Simulation summary

DFT-HSE06 run on Si, substitutional Au atom paired with a Cr interstitial (Au_Si–Cr_i), charge -1, spin 2, about Cs symmetry, nucleus: Si with 4 Si at 2.32 to 2.42 Å and 1 Cr at 2.51 Å, 2.51 Å from the atom with the most spin (remark: sensitive to the k-mesh; the isotropic part lacks core polarization) finished: ²⁹Si isotropic hyperfine coupling constant = 11.1 MHz, ²⁹Si dipolar hyperfine coupling T (A∥ = a_iso + 2T) = 0.99 MHz
r2SCAN on HSE06 geometries run on 4H-SiC (P6_3mc), Mo interstitial (Mo_i), 4H polytype, charge +1, spin 1/2, about C3v symmetry, nucleus: Si with 4 C at 1.78 to 2.06 Å and 1 Mo at 2.19 Å, 2.19 Å from the atom with the most spin, mean of 3 alike (remark: the isotropic part lacks core polarization) finished: ²⁹Si isotropic hyperfine coupling constant = 12.9 MHz, ²⁹Si dipolar hyperfine coupling T (A∥ = a_iso + 2T) = -1.61 MHz